Computed values

- α-cristobalite SiO2(101) with 4.9 single silanols per nm², reaction O-Si(nPr)Cl2* + H → O-Si(nPr)Cl* + HCl (ligand's removal by a hydrogen atom; following O-H* + Si(nPr)Cl3 → O-Si(nPr)Cl2* + HCl; the grafted Si is bonded to one O of the surface), 1.63 nm² cell: rev-vdW-DF2//r2SCAN+rVV10 (remark: not checked against measurements) Ea (relative to the adsorbed state) 0.44 eV, transition state energy with respect to the isolated reactants 0.40 eV, reverse reaction barrier relative to the adsorbed product state 0.51 eV, overall barrier height, largest energy difference between any state and a later, higher one, counting desorption 0.44 eV
- surface step MoI₂* + H* → MoI* + HI* on the (321) face of molybdenum: rev-vdW-DF2 (remark: this method puts whole depositions too far uphill) reaction energy at infinite separation of the adsorbed species 2.52 eV
- bare CoSi₂(111) slab whose topmost trilayer is Si–Co–Si, surface Si atom (bonded to 3 Co, and to N of the adsorbate; 0.2 Å above the adsorbate-free surface's top heavy atom) beside intact adsorbed trisilylamine, coverage 0.91 per nm²: r2SCAN+rVV10 (remark: at best metastable, as a reacted form is lower) shortest Si–Co bond length 2.29 Å, longest Si-Co bond distance 2.30 Å, distance from surface Si to the bonded N atom of the adsorbate 2.04 Å
- cubic SnAgLi₂ in Fm-3m, r2SCAN structure: r2SCAN + Boltzmann transport with a constant relaxation time (remark: this method missed its lab check on Hall coefficients for a constant mean free path; the lattice has imaginary phonons at 295 K in one or more functionals) ordinary Hall effect (OHE) coefficient at 295 K (weak field, negative for electrons) 0.401 ×10⁻¹⁰ m³/C
- low-density amorphous InGaZnO₄ (5.53 g/cm³), In atom (bonded to 5 O; 2.39 Å from the defect) at an O vacancy (charge 0; the missing O was bonded to 2 In and 2 Ga; nearest metals Ga at 1.7 Å, In at 1.8 Å, In at 2.4 Å, Ga at 2.5 Å and In at 3.3 Å): LAK on r2SCAN geometries (remark: such values missed their lab check, which had only other elements; a learned potential made the glass) C_Q(¹¹⁵In) 302 MHz
- the transition state of the gas-phase reaction Si(CH3)3(OCH3) + SiH(OSiH3)3 → Si(CH3)3(Si(OSiH3)3) + CH3OH, singlet path; second reactant: a molecular model of a hydride; surface modeled: silica: ωB97X-D3(BJ) magnitude of the imaginary vibrational frequency 242 1/cm, Hirshfeld charge of the first reactant fragment 0.20 e
- amorphous HfO2 with 6.7 OH per nm², C atom (in C5HF6O2; bonded to O and 2 C; one of 2 alike) of reacted hexafluoroacetylacetone (enol) (split into C5HF6O2 (on Hf) and H (on O)), coverage 0.84 per nm²: PBEsol ΔSCF on r2SCAN+rVV10 geometries (remark: not checked against measurements; one small patch, and a learned potential made the glass; other products may be lower; less sure, as electrons probably drifted into a level that the hole pulls down) C 1s core-electron binding energy (CEBE) shift relative to C attached to O and 2 C in hexafluoroacetylacetone vapor, with heavy neighbors 1.23, 1.43 and 1.54 Å away -2.49 eV
- a single Ru adatom on Ru(0001) with Al in a quarter of its top layer: transition-state theory on r2SCAN+rVV10 with PBEsol's prefactor (remark: not checked against measurements; functionals disagree on its spin; the slab's magnetism may be an artefact; the added element's arrangement is assumed) k_hop per path along the easiest direction (T = 25 °C) 240 s⁻¹, k_hop per path along the easiest direction (T = 100 °C) 26000 s⁻¹, k_hop per path along the easiest direction (T = 250 °C) 5.5e+06 s⁻¹, k_hop per path along the easiest direction (T = 400 °C) 1.1e+08 s⁻¹
- amorphous Ga-Zn oxide (Ga:Zn = 1:1), Ga atom (neighbours O at 1.83, 1.86 and 1.97 Å; nearest metal Zn at 2.68 Å; 1.58 Å from the defect) with the most spin in its sphere at an O vacancy (charge +1; the missing O was bonded to 1 Ga and 2 Zn; nearest metals Ga at 1.6 Å, Zn at 1.8 Å, Zn at 2.3 Å, Ga at 3.1 Å and Ga at 3.5 Å): LAK on r2SCAN geometries (remark: not checked against measurements; a learned potential made the glass; the isotropic part lacks core polarization; this form is never the stable one in HSE06) ⁶⁹Ga isotropic HFC constant 2122 MHz, principal ⁶⁹Ga hyperfine coupling constant of smallest magnitude 2044 MHz, ⁶⁹Ga hyperfine tensor eigenvalue of second-largest magnitude 2044 MHz, ⁶⁹Ga hyperfine tensor eigenvalue of greatest magnitude 2280 MHz
- single F-for-O substitution in an amorphous oxide with cation composition In:Ga:Zn = 3:2:1: DFT-HSE06 (remark: a learned potential made the glass; not checked against measurements) σ(ΔE_rxn) over sites for filling V_O from ½F₂ (q = 0 → +1, EF = EC) 0.33 eV, σ(ΔE_rxn) over sites for filling V_O from ½F₂ (q = +2 → +1, EF = EC) 0.31 eV
- gaseous SnCl4(NHMe2), name: tetrachloro(dimethylamine)tin: binary-encounter-Bethe (BEB) theory on Hartree-Fock orbitals with an ωB97M-V threshold (remark: not checked against measurements) total electron ionization (EI) cross-section maximum 22.9 Å², electron energy at which the ionization cross section peaks 72 eV
- (0001) surface of β-Si₃N₄ with 6.0 OH and 6.0 NH groups per square nanometre, reaction O-H* + Ru(cymene)(chd) → O-Ru(cymene)(chd·H)* (Ru(cymene)(chd) = (1,3-cyclohexadiene)(p-cymene)ruthenium), 1.50 nm² cell, gas at 10 Pa: transition-state theory on ωB97M-V//r2SCAN+rVV10 (remark: r2SCAN+rVV10 missed its lab check on sticking probabilities; a lower path may exist; the slab has a lower form) Arrhenius activation energy referenced to the adsorbed state at 250 °C 1.70 eV, base-10 logarithm of the unimolecular rate constant from the adsorbed state in s⁻¹ at 250 °C -3.3, log10 of the backward rate constant (s⁻¹) at 250 °C 3.7, base-10 logarithm of the per-site forward rate in s⁻¹ at 250 °C, assuming no reverse reaction -9.1
- clean α-Al₂O₃(0001), reaction Al* + 3 CH3COOH(g) → Al vacancy holding 3 H + Al(CH3COO)3(g) at a top Al atom (originally bonded to 3 O), 1.37 nm² cell: ωB97M-V//r2SCAN+rVV10 (remark: r2SCAN+rVV10 missed its lab check on which materials etch) ΔE_rxn per atom removed (overall reaction) -2.29 eV
- Si0.5Ge0.5(100)-(2×1), with one H on each dimer atom, SiH2Cl2 adsorbed, 1.22 nm² cell, gas at 10 Pa: transition-state theory on rev-vdW-DF2//r2SCAN+rVV10 (remark: not checked against measurements; one random arrangement of the alloy) log10(equilibrium coverage) of the molecularly adsorbed species at 250 °C, as a fraction of sites and with reactions neglected -9.5
- free-standing (110) slab of monoclinic (P21/c) ZrO₂ with 8 cation layers, with 3 × (O replaced by 2 F) on each face per 39 Å² cell: r2SCAN+rVV10 (remark: the same calculation in HSE06 missed its lab check; the k-mesh can miss a band edge) E_vac − E_VBM(bulk) averaged over both surfaces 9.72 eV
- the gas-phase dissociation RuF(CO)⁺ → Ru(CO)⁺ + F: ωB97M-V//ωB97X-D3(BJ) (remark: not checked against measurements; a ground state's spin is unsure) dissociation energy at 0 K 3.15 eV
- BBB on Ir(211): rev-vdW-DF2 (remark: this method missed its lab check) formation energy w.r.t. BH₃(g) + H₂(g) -4.58 eV
- Zn on Sn's site in free-standing monolayer 1T-SnSe2: dielectric-dependent range-separated hybrid r2SCAN (remark: one charge is never the lowest in HSE06 (negative U); such values missed their lab check) (0/-) level relative to the valence band maximum 1.88 eV, (0/-) level's depth below the conduction band minimum 0.49 eV, position of the 0/-1 defect transition level relative to E_vac -5.17 eV, (-/2-) level relative to the valence band maximum 1.82 eV, (-/2-) level's depth below the conduction band minimum 0.54 eV, position of the -1/-2 defect transition level relative to E_vac -5.23 eV
- SiICH3 adsorbed on Si-terminated Mo5Si3(110): rev-vdW-DF2 shortest adsorbate-to-substrate Si–Mo bond distance 2.52 Å, intra-adsorbate C–H bond length 1.10 Å, intra-adsorbate C–Si bond length 1.89 Å, intra-adsorbate Si–I bond length 2.55 Å
- F-for-O substitution in amorphous In-Zn oxide with 1 In to every 2 Zn, mean over sites: DD-PBE0 (remark: a learned potential made the glass; not checked against measurements; the sites that gave a value needn't be typical) reaction energy for filling the oxygen vacancy with ½F₂ (charge state 0 → +1, Fermi level at the CBM, negative if favorable) -4.09 eV
- an isolated pair of neutral As and Sn atoms, lowest electronic state found, relative to the separate atoms: scalar-relativistic r2SCAN (remark: not checked against measurements) interatomic potential at 2.2 Å -2.328 eV
- adsorbed CH₃O on the Al/Sc-terminated (111) surface of Al₃Sc, 1.16 nm² cell: RPBE//rev-vdW-DF2 (remark: not checked against measurements; the surface itself rearranges; at best metastable in rev-vdW-DF2; may be far too high, as forms that rebuild the surface were set aside) mean formation energy per adsorbate at 12.1 per nm², referenced to CH₄(g), H₂O(g) and H₂(g) 1.28 eV
- cubic diamond (carbon), W at a substitutional site, charge +1, 1 unpaired electron, no free-carrier scattering, 1e20 defects/cm³: r2SCAN + T-matrix and Boltzmann transport (remark: this method missed its lab check on dopants that give free carriers; leaves out scattering by the defect's spin or reorientation; rough, as its electronic state depends on the k-points; the force constants are rough) κ_lat at 300 K with boundary scattering (L = 20 nm) 57.5 W/(m·K), κ_lat at 300 K with boundary scattering (L = 100 nm) 138 W/(m·K), κ_lat at 300 K with boundary scattering (L = 1000 nm) 223 W/(m·K)
- diamond cubic silicon in Fd-3m, complex formed by a monovacancy and Ga at a substitutional site, charge 0, spin 1/2, about Cs symmetry, nucleus: Si with 3 Si at 2.34 to 2.35 Å, with the most spin: DD-PBE0 on HSE06 geometries net unpaired spin inside the atomic Voronoi polyhedron 0.467 electrons